Calculated properties

| formula | space group | system | method | remark | result |
|---|---|---|---|---|---|
| first intermediate in the aqueous cleavage of the Si-O bond of SiF3-OSO2OH (a cluster model of SiO2 in sulfuric acid) by HF2⁻ | - | 3 further explicit waters, etchant at 1 mol/L, associative path; at this point: adduct | B3LYP-D4/C-PCM | - | d(Si–O) for the bond to the leaving group 1.689 Å |
| the reaction CNH* → CN* + H* on Al/Ni-terminated NiAl(110) precovered with 6.4 CN per nm² | - | 0.94 nm² cell | RPBE//rev-vdW-DF2 | not checked against measurements; the layer rearranges into a higher form than its reference, and a lower one may exist | ΔEr (each adsorbed species calculated separately) 0.32 eV |
| InGaZnO4 in a low-density amorphous state at 4.75 g/cm³ | - | Ga atom (bonded to 4 O; 2.67 Å from the defect) at an O vacancy holding one H (charge +1; as H on metal; the missing O was bonded to 1 In and 2 Ga; nearest metals In at 2.0 Å, Ga at 2.7 Å, Ga at 2.9 Å, Zn at 3.2 Å and Zn at 3.3 Å) | r2SCAN | such values missed their lab check; a learned potential made the glass; includes a lasting rearrangement of the glass | nuclear quadrupole coupling constant C_Q of ⁷¹Ga 27.3 MHz; electric-field-gradient (EFG) asymmetry η 0.41 |
| In2O3 (amorphous) | - | In atom (bonded to 5 O; 3.10 Å from the defect) at interstitial H (charge +1; as a hydroxyl; nearest metals In at 2.6 Å, In at 2.6 Å, In at 2.6 Å, In at 3.1 Å and In at 3.5 Å) | LAK on r2SCAN geometries | such values missed their lab check, which had only other elements; a learned potential made the glass | C_Q(¹¹⁵In) 218 MHz |
| B13N2 | R-3m | - | rev-vdW-DF2 | has imaginary modes; its phonons are doubtful | ω_max (no LO–TO splitting) 1495 1/cm; E_ZPE 0.130 eV/atom; vibrational entropy S_vib(298 K), per mol f.u. 117.3 J/(mol K) |
| Ir(CH2CHCH2)(CO)3(ads) on IrAl(110) with Al/Ir termination | - | - | rev-vdW-DF2 | some starts fell apart, so it may be short-lived | d(Ir_ads–Al_surf), shortest 2.54 Å; nearest-neighbor distance from adsorbate Ir to surface Ir 2.86 Å; d(C_ads–Ir_surf), shortest 2.01 Å; max. Ir-C bond length (adsorbate) 2.33 Å; longest C–C bond in the adsorbed species 1.51 Å; max. C-O bond length (adsorbate) 1.18 Å |
| pristine Ru(0001) | - | MoCl5 adsorbed on a full inhibitor layer of trimethoxy(propyl)silane (bound by Si(nPr)(OMe)3 → SiC6H15O3* + ½ H2; 1.9 per nm²), 1.57 nm² supercell | transition-state theory on optB88-vdW//r2SCAN+rVV10 | not checked against measurements; its electronic state is in doubt; the inhibitors move aside, over an unknown barrier; with estimated vibrations | Arrhenius activation energy Ea,des for desorption of the intact molecule, T = 400 °C 3.63 eV; log10 of the rate constant for non-dissociative desorption in s⁻¹ at 250 °C -16.4; log10 of the rate constant for non-dissociative desorption in s⁻¹ at 400 °C -8.6; log10 of the rate constant for non-dissociative desorption in s⁻¹ at 550 °C -3.6 |
| gas-phase dissociative ionization e⁻ + Ru(acac)(cod) → Ru(cod) + acac⁺ (rearranged) + 2 e⁻ | - | acac: acetylacetonato, cod: 1,5-cyclooctadiene | r2SCAN-D4//ωB97X-D3(BJ) | not checked against measurements | thermodynamic threshold (T = 0 K) 12.74 eV |
| bcc Mo(110) / 7.2 Cl atoms per nm² / hcp Ru(0001) junction | - | listed bottom to top, common cell with 14:15 surface unit cells, peak strain 1.4%, successive crystals' close-packed directions rotated 11° | r2SCAN | an idealized interface; a lower structure may exist | q_Bader(Cl), interlayer average -0.60 e; minimum Cl-Mo distance 2.35 Å; minimum Cl-Ru distance 2.41 Å |
| restructured a-HfO2 with F after adsorption of 6.7 HF molecules per nm² | - | removal of one surface atom as HfF4(g), 1.20 nm² surface cell | rev-vdW-DF2//r2SCAN+rVV10 | not checked against measurements; a rebuilt layer, which a real surface needn't reach; an upper bound; one patch of a glass that a learned potential made | minimum removal energy over the sites sampled, any ligands coming from the surface 2.51 eV |
| gas-phase dissociation WO2(NMe2)2⁻ → WO2(NMe2) + NMe2⁻ | - | - | ωB97M-V//ωB97X-D3(BJ) | not checked against measurements | dissociation energy at 0 K 3.94 eV |
| the aqueous cleavage of the Hf-N bond of Hf(NH2)3-NHHf(NH2)3 (a cluster model of a nitrogen-rich nitride of Hf) by F⁻ | - | 3 further explicit waters, etchant at 1 mol/L, a path on which the metal first binds the new group | PBE0-D3(BJ)/SMD//B3LYP-D4 | this method missed its lab check; includes the metal's uptake of water; the metal may hold too few waters; forms with a further bridge, which can be much lower, were left out | complexation free energy at 25 °C (reactant complex minus separated reactants) -235.3 kJ mol⁻¹; ΔG_TS1 relative to the sum of the isolated reactants (Hf–F bond making, T = 25 °C) -208.2 kJ mol⁻¹; Gibbs free energy of the intermediate (bond intact, new non-water ligand on the metal) relative to the separated reactants at 25 °C -262.7 kJ mol⁻¹; ΔG of TS2 vs. separated reactants (Hf–N cleavage, 25 °C) -229.4 kJ mol⁻¹; Gibbs free energy of the product complex relative to the separated reactants at 25 °C -266.1 kJ mol⁻¹ |
| homogeneous gas reaction RuOF4 + H2O → Ru(OH)2F4 (addition route) | - | - | r2SCAN-D4//ωB97X-D3(BJ) | not checked against measurements; spin-contaminated | H(products) − H(reactants) at 298 K 19.8 kJ mol⁻¹ |
| GaAs | - | gallium antisite on the arsenic site, charge +1, spin 3/2, about Td symmetry, nucleus: As with 4 Ga at 2.45 Å, 6.95 Å from the atom with the most spin, mean of 12 alike | DD-PBE0 on HSE06 geometries | the ground state is unsure | ⁷⁵As NQCC 3.95 MHz; net spin within the atom's Voronoi cell 0.004 electrons |
| non-crystalline In-Ga oxide of metal composition In:Ga = 1:2 | - | Ga atom (bonded to 5 O; 3.79 Å from the defect) at interstitial H (charge -1; as H on metal; nearest metals Ga at 1.5 Å, In at 3.0 Å, In at 3.0 Å, Ga at 3.1 Å and Ga at 3.2 Å) | HSE06 on r2SCAN geometries | such values missed their lab check; a learned potential made the glass; usually not the lowest form at this charge; the sign means little, as η is near 1 | nuclear quadrupole coupling constant C_Q of ⁷¹Ga 15.7 MHz |
| the reaction CHNH* → CH* + NH* on Mo(321) | - | - | rev-vdW-DF2 | this method missed its lab check | Ea from the adsorbed reactant 0.54 eV |
| electron-induced dipolar dissociation of gaseous SeO2F into O⁻ and SeOF⁺ | - | - | PBE0-D3(BJ)//ωB97X-D3(BJ) | not checked against measurements | thermodynamic threshold (T = 0 K) 11.10 eV |
| extra Li atom in organosilicate glass (SiCOH), CH2 bridge fraction 25% | - | charge: +1, configurational average over supercells | r2SCAN | the glass is a bond-switching model | Bader charge of Li at the start of migration 0.92 e; total spin moment at the initial state (IS) of the hop 0 μ_B; first-neighbor distance of Li at the starting point of the migration path 1.94 Å; E_strain(IS) of the amorphous host, migration 0.53 eV |
| non-crystalline In-Ga oxide of metal composition In:Ga = 1:1 | - | Ga atom (bonded to 4 O at 1.80 to 1.93 Å), quenched structure 2, no defects | HSE06 on r2SCAN geometries | such values missed their lab check; a learned potential made the glass; the sign means little, as η is near 1 | nuclear quadrupole coupling constant C_Q of ⁷¹Ga -22.9 MHz |
| Ta(HCl)NCl3/ε-TaN(10-11) (N-terminated surface) | - | - | rev-vdW-DF2 | some starts fell apart, so it may be short-lived | Ta–N bond length in the adsorbate 1.87 Å |
| ZnO | - | aluminum dopant on a zinc site paired with a missing zinc atom, charge 0, spin 1/2, about C1 symmetry, nucleus: O with 4 Zn at 1.97 to 1.99 Å, 3.0 Å from the atom with the most spin | HSE06 | - | atomic p spin population ρp (PAW sphere) 0.027 electrons |
| amorphous In-Ga-Zn oxide (In:Ga:Zn = 3:1:1) | - | O atom (bonded to 2 In and 1 Ga; 2.87 Å from the defect) at an O vacancy holding one H (charge +1; as H on metal; the missing O was bonded to 2 In and 2 Zn; nearest metals Zn at 2.0 Å, In at 2.1 Å, In at 2.4 Å, Zn at 2.6 Å and Zn at 3.1 Å) | r2SCAN | not checked against measurements; a learned potential made the glass; without the cell's charged background, about 0.2 eV higher per unit of positive charge; with the core hole its sign may differ | O 1s binding energy shift without final-state effects, relative to the O average in the defect-free film -0.04 eV; O 1s binding energy shift without final-state effects, relative to the same atom in the absence of the defect -0.01 eV |
| C6H6-covered W(110) | - | surface cell area 1.78 nm² | rev-vdW-DF2 | not checked against measurements; a forced packing, past saturation | E_ads per adsorbate at 3.9 nm⁻² (average, negative = bound) -1.05 eV |
| one Si atom on free-standing graphene with a divacancy | - | - | r2SCAN+rVV10 | r2SCAN+rVV10 missed the one such barrier measured; a trap on the path costs more to leave; only between two bound sites, not for getting free | energy barrier from its landing spot through the sheet to the opposite side 0.32 eV |